DFT results

At the DFT-PBEsol level, infinite-layer CaFeO₂ (P4/mmm) (at the lattice parameters of CaCuO₂) shows a D(E) averaged from about 0.2 eV below to about 0.2 eV above EF of 0.455 states/eV per atom, a ⟨vF⟩ of 3.711 10⁵ m/s, a spin polarization near the Fermi level of -58.32 % and a maximum site-projected spin moment of 2.584 μB.
According to DFT-r2SCAN, MgZn3Se3Te (Amm2) has a lowest optical phonon frequency at Γ (imaginary shown as negative) of 51.05 cm⁻¹, a mean electronic dielectric constant ε∞ of 6.153 and an orientationally averaged refractive index in the long-wavelength limit of 2.480.
According to DFT-r2SCAN, orthorhombic intermetallic V₂NiPt₂Pd (Pmm2) has an atomic volume of 13.6 Å3/atom.
At the r2SCAN+SOC level, monoclinic Sr₂Mg₂Au₂SiGe₃ (C2) shows a D(E) averaged from about 0.4 eV below to about 0.4 eV above EF of 0.228 states/eV per atom and a mixing enthalpy with respect to I-4m2 SrMgAuSi₂ and I-4m2 SrMgAuGe₂ of -2.257 meV per atom.
At the DFT-PBEsol level, orthorhombic ordered In₀.₈Ga₀.₂P (Imm2) shows an aggregate compressional wave velocity VP of 4.989 km/s, a vt (polycrystal) of 2.744 km/s and a Debye temperature from elastic constants of 314.5 K.
According to DFT-PBEsol, cubic cobalt indium nitride Co₃InN (Pm-3m) has a total magnetic moment per atom of 0.50 μ_B/atom.
At the vdW-DF3-opt2 level, CaScCu2Al2 (P-3m1) shows a D(E) averaged from about 0.2 eV below to about 0.2 eV above EF of 0.492 states/eV per atom.
According to DFT-HSE06, Au2InAg2Sb (P-4m2) has a D(E) averaged from about 0.2 eV below to about 0.2 eV above EF of 0.280 states/eV per atom.